Compound & Space group & System & Method & Remark & Result \\
\hline
indium phosphide & No. 216 & Li_i at the 30° P-core Shockley partial, Burgers vector 1/6⟨112⟩, line along ⟨110⟩, glide plane (111), core structure: glide set, with its core atoms paired along the line, one defect per 16.7 Å of line & HSE06 on r2SCAN geometries & the same calculation in r2SCAN missed its lab check in Si; only the best place tried, as it's hardly bound or is repelled; includes the potential of a charged line, which depends on the cell & binding energy to the dislocation (positive if they attract, charge +1) -0.05 eV \\
hexagonal lanthanum oxide & No. 164 & Y-Hf pair (Y_La–Hf_La), in its lowest form at each charge & HSE06 & not checked against measurements & lowest principal value of the elastic dipole (positive if it expands the crystal) (charge -1, Fermi level at the valence band top) -6.4 eV; middle principal value of the elastic dipole (positive if it expands the crystal) (charge -1, Fermi level at the valence band top) -0.2 eV; highest principal value of the elastic dipole (positive if it expands the crystal) (charge -1, Fermi level at the valence band top) 2.4 eV \\
amorphous In-Ga-Zn oxide (In:Ga:Zn = 5:1:3) & - & O atom (of those within 4 Å) whose 1s level changes most at an O vacancy (charge +2) & HSE06 ΔSCF on r2SCAN geometries & not checked against measurements; a learned potential made the glass; some sites aren't minima in HSE06; some sites include a lasting rearrangement of the glass & scatter (1σ) of the core-level O 1s binding-energy shift (over 27 sites) 0.42 eV \\
uncovered (110) surface of TiO2 with the rutile structure & - & ordered monolayer of the thiol C12H23F3S (R-SH → RS* + H*, R = 12,12,12-trifluorododecyl, H* on a surface anion), 3.49 molecules per nm², 2 per cell & optB88-vdW on rev-vdW-DF2 geometries & not checked against measurements; sensitive to the slab's thickness & reaction energy per molecule (from the uncoated surface and the gas, negative if favourable) -2.19 eV \\